Computed values

Compound & Symmetry & Method & Heat capacity per unit mass at constant volume and 298 K [J/g·K] \\
\hline
Li8Bi2PdO10 & C2/m & r²SCAN & 0.556 \\
Mn3SiO4F2 & Pnma & r2SCAN+U & 0.652 \\
Na2Mo2O7 & Cmce & r²SCAN & 0.597 \\
Li2CeBr6 & P-31m & r2SCAN+rVV10 & 0.341 \\
C2H4N8O2Zn & C2/c & r2SCAN+rVV10 & 0.840 \\
matlockite (PbClF) & P4/nmm & r²SCAN & 0.273 \\
wurtzite-stannite Cu2ZnGeS4 & - & r²SCAN & 0.457 \\
SiSe2 & P21/c & r2SCAN+rVV10 & 0.355 \\